{"compound": "amorphous form of InGaZnO4", "system": "O atom (neighbours Zn at 1.91 Å (which has 4 O), Zn at 2.06 Å (5 O), In at 2.15 Å (5 O), In at 2.35 Å (6 O); 1.79 Å from the defect) at an O vacancy (charge +2; the missing O was bonded to 1 In, 1 Ga and 1 Zn; nearest metals In at 2.1 Å, Ga at 2.3 Å, Zn at 2.4 Å, In at 3.0 Å and In at 3.4 Å)", "method": "DFT-r2SCAN", "remark": "not checked against measurements; a learned potential made the glass; without the cell's charged background, about 0.2 eV higher per unit of positive charge; with the core hole its sign may differ", "O 1s binding energy shift without final-state effects, relative to the O average in the defect-free film [eV]": 0.47, "initial-state O 1s core-level shift (CLS) from the same atom's binding energy in the pristine structure [eV]": 0.94}